Simulation summary

tetragonal CrMn2Si (P4/mmm, no. 123), neutral Cr on the Mn site, 32-atom host supercell; HSE06 (remark: doubtful: a missing or small moment may come from starting with too little spin, or none); density of electronic states g(E) within roughly 0.4 eV on either side of the Fermi level: 0.215 states/eV per atom
tetragonal BaYB12 (P4/mmm, no. 123); PBEsol; density of electronic states g(E) within roughly 0.4 eV on either side of the Fermi level: 0.069 states/eV per atom
tetragonal HfPd2Cu (P4/mmm, no. 123); MS-B86bl; density of electronic states g(E) within roughly 0.4 eV on either side of the Fermi level: 0.305 states/eV per atom
hexagonal BaPt2Au3 (P6/mmm, no. 191), neutral missing Ba atom, 36-atom host supercell; PBEsol; density of electronic states g(E) within roughly 0.4 eV on either side of the Fermi level: 0.500 states/eV per atom
monoclinic BaPt3As (C2/c, no. 15), Pt-site Au (9-fold site), 1 of 18 replaced; r2SCAN; density of electronic states g(E) within roughly 0.4 eV on either side of the Fermi level: 0.458 states/eV per atom
orthorhombic FePtPd2Ni12 (Pmm2, no. 25), neutral missing Ni atom (site 5 of 8), 32-atom host supercell; optPBE-vdW; density of electronic states g(E) within roughly 0.4 eV on either side of the Fermi level: 1.408 states/eV per atom; degree of spin polarisation around E_F: -60.12 %; maximum site-projected spin moment: 2.863 μ_B
tetragonal Y2Pd2Ga (P4/mbm, no. 127), neutral missing Pd atom, 30-atom host supercell; r2SCAN; density of electronic states g(E) within roughly 0.4 eV on either side of the Fermi level: 0.563 states/eV per atom
tetragonal Ti2Ir2In (P4/mbm, no. 127); BLYP; density of electronic states g(E) within roughly 0.4 eV on either side of the Fermi level: 0.694 states/eV per atom
rhombohedral Mn5Al8, Al-site Li (next to 7 Al and 5 Mn), 1 of 16 replaced; r2SCAN; density of electronic states g(E) within roughly 0.4 eV on either side of the Fermi level: 0.472 states/eV per atom; degree of spin polarisation around E_F: -27.80 %; total magnetic moment per cell: 28.93 μ_B; maximum site-projected spin moment: 3.361 μ_B
cubic Ra2ScPtO6 (Fm-3m, no. 225), O-site S, 1 of 24 replaced; OFR2; density of electronic states g(E) within roughly 0.4 eV on either side of the Fermi level: 0.558 states/eV per atom
monoclinic Au2Ag3Zn6 (C2/m, no. 12); LDA (remark: doubtful); density of electronic states g(E) within roughly 0.4 eV on either side of the Fermi level: 0.302 states/eV per atom
tetragonal Y2RuNi3Ga4 (P-4m2, no. 115), neutral Ru on the Y site, 30-atom host supercell; vdW-DF-cx; density of electronic states g(E) within roughly 0.4 eV on either side of the Fermi level: 0.585 states/eV per atom
orthorhombic SrCu2Al3 (Cmcm, no. 63), Al-site Si (7-fold site), 1 of 12 replaced; r2SCAN; density of electronic states g(E) within roughly 0.4 eV on either side of the Fermi level: 0.206 states/eV per atom
monoclinic Sc6As2Te3Se (C2/m, no. 12); HSEsol; density of electronic states g(E) within roughly 0.4 eV on either side of the Fermi level: 0.388 states/eV per atom
orthorhombic Mo3VSe8 (Pmm2, no. 25), Se-site S (site 2 of 4), 3.12% S doping; GFN1-xTB (tight binding) (remark: doubtful: it relaxed to a cell whose proportions differ from the given one's by over 8%); density of electronic states g(E) within roughly 0.4 eV on either side of the Fermi level: 0.545 states/eV per atom
orthorhombic CoPt6Ni5 (Cmmm, no. 65); r2SCAN; density of electronic states g(E) within roughly 0.4 eV on either side of the Fermi level: 0.970 states/eV per atom; degree of spin polarisation around E_F: -61.06 %; maximum site-projected spin moment: 2.230 μ_B
hexagonal Sc2Ni3Zn (P63/mmc, no. 194), Sc-site Ti, 1 of 12 replaced; MS-PBEl; density of electronic states g(E) within roughly 0.4 eV on either side of the Fermi level: 0.648 states/eV per atom
orthorhombic WAlO4 (Cmmm, no. 65), W-site Br, 1 of 4 replaced; HISS (remark: doubtful: the cell isn't fully relaxed); density of electronic states g(E) within roughly 0.4 eV on either side of the Fermi level: 0.158 states/eV per atom
tetragonal V2CoPd (P4/mmm, no. 123), Pd-site Cd, 1 of 8 replaced; r2SCAN+SOC; density of electronic states g(E) within roughly 0.4 eV on either side of the Fermi level: 0.981 states/eV per atom
tetragonal HfNi2Si2 (I4/mmm, no. 139), Hf-site Sb, 1 of 5 replaced; r2SCAN+rVV10+SOC; density of electronic states g(E) within roughly 0.4 eV on either side of the Fermi level: 0.496 states/eV per atom
MgPtNiAl (F-43m), neutral Pt vacancy, 32-atom cell; r2SCAN; density of electronic states g(E) within roughly 0.4 eV on either side of the Fermi level: 0.429 states/eV per atom
orthorhombic Ca2Pt7GaP3 (F222, no. 22), P-site S (4-fold site), 1 of 12 replaced; HSE06; density of electronic states g(E) within roughly 0.4 eV on either side of the Fermi level: 0.241 states/eV per atom
tetragonal Y4AsSe3 (I4/mmm, no. 139), Y-site Zr (next to 2 As and 4 Se), 1 of 16 replaced; PBEsol; density of electronic states g(E) within roughly 0.4 eV on either side of the Fermi level: 0.431 states/eV per atom
orthorhombic Nb4Cu3 (Cmmm, no. 65), Nb-site Mo (15-fold site), 1 of 16 replaced; PBEsol; density of electronic states g(E) within roughly 0.4 eV on either side of the Fermi level: 0.877 states/eV per atom
TiF, F-site Br in a sheet, 1 of 18 replaced; MVS; density of electronic states g(E) within roughly 0.4 eV on either side of the Fermi level: 0.420 states/eV per atom
tetragonal Cu2SiSe4 (I-42m, no. 121), neutral Cu on the Si site, 35-atom host supercell; LDA; density of electronic states g(E) within roughly 0.4 eV on either side of the Fermi level: 0.705 states/eV per atom
A15 Zr3Au (Pm-3n); OFR2; density of electronic states g(E) within roughly 0.4 eV on either side of the Fermi level: 0.994 states/eV per atom
Ca3Pt2Ge3 (P21/m), neutral Ca vacancy (9-fold site), 32-atom cell; r2SCAN; density of electronic states g(E) within roughly 0.4 eV on either side of the Fermi level: 0.472 states/eV per atom
monoclinic Pd2Ga3 (C2/m, no. 12); optPBE-vdW; density of electronic states g(E) within roughly 0.4 eV on either side of the Fermi level: 0.272 states/eV per atom
tetragonal HfNb2Al2 (P4/mbm, no. 127), Al-site Ge, 1 of 12 replaced; PBEsol; density of electronic states g(E) within roughly 0.4 eV on either side of the Fermi level: 0.614 states/eV per atom
hexagonal TiIrSi (P-62m, no. 189); MS-PBEl; density of electronic states g(E) within roughly 0.4 eV on either side of the Fermi level: 0.592 states/eV per atom
rhombohedral Y8As4P3S (R-3m, no. 166), P-site Sb, 1 of 6 replaced; PBEsol; density of electronic states g(E) within roughly 0.4 eV on either side of the Fermi level: 0.179 states/eV per atom